When Ca2LaTaO6 [C2/m] (+1.12% shear strain between [100] and [010]) is calculated with DD-r2SCANH+SOC, the computed bandgap energy is 5.95 eV.

When GaAl6P7 [R3m, rhombohedral] is calculated with GW (G0W0 from PBE), the computed bandgap energy is 2.03 eV.

We ran HSE06 on VNiGa [I4mm] (on the lattice of VRuGa) and found that its computed bandgap energy is 0.00 eV.

When LiTaRuSi [F-43m, cubic] is calculated with HLE17, the computed bandgap energy is 0.57 eV.

When SO2 (sulfur(IV) oxide) [P2_12_12_1, orthorhombic] is calculated with B3LYP, the computed bandgap energy is 4.49 eV.

We ran PBEsol on PtPd2Al [P4/mmm, tetragonal] (using the PtPd2In cell parameters) and found that its computed bandgap energy is 0.00 eV.

When CsBe4P3 [P4/mmm, tetragonal] (+2% [100] uniaxial strain, lateral dimensions fixed) is calculated with LDA, the computed bandgap energy is 0.70 eV.

When ZrAgGa [I4mm] is calculated with OFR2, the computed bandgap energy is 0.00 eV.

We ran HSE06 on Mg2HgTe3 [Cc, monoclinic] and found that its computed bandgap energy is 2.04 eV.

When Tl2GeSeTe [P2_1/m, monoclinic] is calculated with revM06, the computed bandgap energy is 2.17 eV.

When NbIr3 [Pm-3m, cubic] (under 2 GPa) is calculated with TM, the computed bandgap energy is 0.00 eV.

We ran LDA on SrTa2O6 [C2/m] (+3.6% shear strain between [100] and [010]) and found that its computed bandgap energy is 4.05 eV. In experiments on unstrained SrTa2O6 (phase not stated), the band gap is 4.4 eV (powder).

When Ga2Al2BAs5 [R3m] is calculated with rev-vdW-DF2, the computed bandgap energy is 0.16 eV.

When PbGeTe4 [I422, tetragonal] (biaxially strained by +0.5% in the (001) plane) is calculated with HSE06, the computed bandgap energy is 0.00 eV.

We ran r2SCAN on tetragonal strontium acetylide (biaxially strained by +0.5% in the (100) plane) and found that its computed bandgap energy is 2.02 eV.

When LiIn2BiS2 [I-4m2, tetragonal] is calculated with HSE12, the computed bandgap energy is 0.00 eV.